Calculated properties

[HSE12s] NaLaTiO4(100) (P4/nmm), 7.5-Å-thick slab: valence band maximum below the vacuum level = 6.1 eV
[rVV10] ThOPo (P4/nmm), sheet, 2 layers: valence band maximum below the vacuum level = 5.1 eV